* SiO2/GaN(1-100) stack, Ga atom (bonded to 3 N at 2.00 to 2.01 Å; 0.0 Å from the defect's centre; 0.7 Å into the GaN from the interface) at a Ga dangling bond (backed by three N) (charge 0; spin moment 1 μB; 0.7 Å into the GaN from the interface) in a stack: PBEsol ΔSCF on HSE06 geometries (remark: atoms' shifts narrowly missed their lab check; one small model of the interface) initial-state component of the Ga 2p CLS vs. the same atom in the defect-free cell 0.19 eV, final-state contribution to the Ga 2p core-level shift relative to the same atom without the defect -0.13 eV